Q: What does HSE06 give for H on S's site in free-standing monolayer GaS (remark: not checked against measurements)?
A: The E_f (q = 0) relative to H₂ gas and α-S is 3.44 eV.

Task: estimate the r2SCAN + a wind-force scattering model result for the hop of a host W atom into an adjacent W vacancy in pentatungsten trisilicide in I4/mcm, No. 140 (2.47 Å jump with fractional vector 0, 0, -0.5, from the 4b W site to an equivalent one) (remark: this method missed its lab check; its sign is often wrong in transition metals).
Answer: K (= Z*w·ρ, j ∥ jump direction, negative along the electron flow) -142 μΩ cm

Task: estimate the HSE06 on r2SCAN geometries result for an O atom (bonded to 1 In and 3 Zn; 2.63 Å from the defect) at an O vacancy (charge +2; the missing O was bonded to 1 In and 3 Zn; nearest metals Zn at 2.0 Å, In at 2.3 Å, Zn at 2.4 Å, Zn at 2.5 Å and In at 3.6 Å) in amorphous In-Ga-Zn oxide (In:Ga:Zn = 5:1:6) (remark: such values missed their lab check; a learned potential made the glass).
Answer: ¹⁷O quadrupole coupling constant (C_Q) -3.36 MHz

Task: estimate the transition-state theory on optB88-vdW//r2SCAN+rVV10 result for the reaction Mo(CO)3(cht·H)* + H2 → MoH(CO)3* + cht·H2 on amorphous SiO2 with 4.1 OH per nm², carrying the product of O-H* + Mo(cht)(CO)3 → O-Mo(CO)3(cht·H)* (1.45 nm² cell, gas at 10 Pa) (remark: not checked against measurements; one patch of a glass that a learned potential made; the slab has a lower form).
Answer: log10 of the net rate per site in s⁻¹ at 150 °C, ignoring competing reactions -10.4, log10 of the net rate per site in s⁻¹ at 250 °C, ignoring competing reactions -7.9, log10 of the net rate per site in s⁻¹ at 350 °C, ignoring competing reactions -6.3 and log10 of the net rate per site in s⁻¹ at 450 °C, ignoring competing reactions -5.1

Task: estimate the PBEsol result for Sc/F co-substituted anatase TiO₂ with 1 Sc on the Ti sublattice and 1 F on the O sublattice per 16 f.u. (lowest arrangement found, stress-free, space group Pmm2, the ideal anatase cell's axes a ≤ b) (remark: not checked against measurements).
Answer: length of lattice vector a 3.784 Å, b lattice parameter 3.784 Å, cell parameter along the c axis 9.618 Å and V/f.u. 34.43 Å3

Q: What does transition-state theory on r2SCAN+rVV10 give for dichlorobis(cyclopentadienyl)hafnium adsorbed on a full inhibitor layer of butanethiol (bound by BuSH + OH* → C4H9S* + H2O; 3.3 per nm²) on amorphous HfO2 with 6.7 OH per nm² (1.19 nm² cell, gas at 10 Pa) (remark: not checked against measurements; one patch of a glass that a learned potential made; with estimated vibrations)?
A: The log10 of the equilibrium site occupancy (fraction of sites) by the intact molecule at 250 °C, neglecting reactions is -6.7.

Q: What does rev-vdW-DF2 give for O₂* → 2 O* on O-precovered Ru(10-15) (8.9 O/nm²) (1.35 nm² cell) (remark: this method missed its lab check on clean surfaces' barriers; the layer rearranges into a higher form than its reference, and a lower one may exist; the search may have missed a lower arrangement of the layer; any barrier to entering the layer is left out)?
A: The transition-state level on the energy profile, with the gas-phase reactant as zero is -1.32 eV.

Q: What does r2SCAN ΔSCF on r2SCAN+rVV10 geometries give for a C atom (in CH3AlCl; bonded to 3 H and Al) of reacted AlMe2Cl (split into CH3AlCl (on Mo and O) and CH3 (on Mo)) on Mo(110) surface with a 1/2 ML (2×1) oxygen overlayer in threefold sites (coverage 0.89 per nm²) (remark: not checked against measurements; other products may be lower)?
A: The initial-state part of the C 1s shift (relative to C bonded to 3 H and Al in gaseous AlMe2Cl, after adding the adsorbate-free surface's work function) is 0.65 eV.

Task: estimate the HSE06 ΔSCF result for an O atom (bonded to 3 Al at 1.73 to 1.82 Å; 4.6 Å from the defect's centre; 4.2 Å into the amorphous Al2O3 from the interface) at an O vacancy (charge 0; 3.3 Å into the amorphous Al2O3 from the interface) in a stack of Al2O3 on cation-terminated In0.5Ga0.5As(001) (remark: atoms' shifts narrowly missed their lab check; one small model of the interface; the alloy is an ordered stand-in).
Answer: O 1s binding energy shift with respect to the same atom without the defect -0.08 eV

Q: What does r2SCAN with semicore states give for an O atom (bonded to 3 In and 1 Ga at 1.97 to 2.22 Å) in amorphous In-Ga oxide (In:Ga = 3:1) (defect-free, quenched sample 3) (remark: such values missed their lab check; a learned potential made the glass)?
A: The ¹⁷O quadrupole coupling constant (C_Q) is -2.89 MHz.

Q: What does PBEsol (partly with r2SCAN force constants) + T-matrix and Boltzmann transport give for a Ta substitutional on B in cubic boron monophosphide (charge +2, Ta relaxed off the site, no free-carrier scattering) (remark: the same calculation in r2SCAN missed its lab check on dopants that give free carriers; from a small supercell, whose images affect the defect strongly)?
A: The phonon thermal conductivity at room temperature and a defect density of 1 × 10¹⁷ cm⁻³ is 485 W m-1 K-1, the κph (T = 300 K, n_def = 1 × 10¹⁸ cm⁻³) is 431 W m-1 K-1, the κph (T = 300 K, n_def = 1 × 10¹⁹ cm⁻³) is 276 W m-1 K-1 and the lattice heat conductivity for 1 × 10²⁰ defects per cubic centimetre at room temperature is 96.9 W m-1 K-1.

Q: What does PBE0-D3(BJ)/SMD//B3LYP-D4 with no outer waters give for the formation of trigonal bipyramidal [SnCl(OH)₃(H₂O)] (singlet) from distorted octahedral [SnCl(OH)₃(H₂O)₂] (singlet) in water (balanced by liquid water) (remark: not checked against measurements)?
A: The standard Gibbs free energy change at 25 °C is -0.6 kJ mol⁻¹.